We ran PBEsol on HSE06 geometries on the oxygen–oxygen complex (O(i)–O(i)) in m-HfO2 (charge -1, spin 1/2, about C1 symmetry, nucleus: O with 1 O at 1.46 Å and 3 Hf at 2.17 to 2.79 Å, part of the defect, 4.48 Å from the atom with the most spin) (remark: this charge is never the stable one) and found that its ¹⁷O Fermi contact term is 0.10 MHz, its axial component of the ¹⁷O hyperfine tensor, (A∥ − A_iso)/2 is -0.18 MHz, its electric quadrupole interaction constant eQV_zz/h of O-17 is -17.6 MHz and its Voronoi spin population of the atom is 0.001 electrons.
We ran r2SCAN on HSE06 geometries on the nitrogen–arsenic complex (N(O)–As(Si)) in low quartz (SiO2) (charge -1, spin 1/2, about C1 symmetry, nucleus: O with 1 Si at 1.61 Å and 1 As at 1.80 Å, 1.8 Å from the atom with the most spin) (remark: this charge is never the stable one; in a test radical the isotropic part was over 25% off the all-electron value) and found that its ¹⁷O Fermi contact term is -59.8 MHz and its axial component of the ¹⁷O hyperfine tensor, (A∥ − A_iso)/2 is -4.40 MHz.
We ran DD-PBE0 on HSE06 geometries on an oxygen–aluminum divacancy (Vac(O)–Vac(Al)) in θ-Al2O3 (charge -2, spin 1/2, on the Al site with 4 O at a mean 1.77 Å and the O site with 3 Al at a mean 1.83 Å, about Cs symmetry, nucleus: O with 4 Al at 1.81 to 2.02 Å, 1.99 Å from the atom with the most spin) and found that its ¹⁷O Fermi contact term is -92.2 MHz, its axial component of the ¹⁷O hyperfine tensor, (A∥ − A_iso)/2 is -8.10 MHz, its electric quadrupole interaction constant eQV_zz/h of O-17 is -1.31 MHz and its Voronoi spin population of the atom is 0.067 electrons.